Calculated properties

Calculations on a single Cl-for-O substitution in amorphous-phase InGaZnO₄ (O site originally coordinated by Zn (1.91 Å) and three In (2.16, 2.16 and 2.29 Å)) with DD-PBE0 (remark: a learned potential made the glass; not checked against measurements; one site in one model) yield a (+1/−1) defect level below the bottom of the conduction band of -0.50 eV.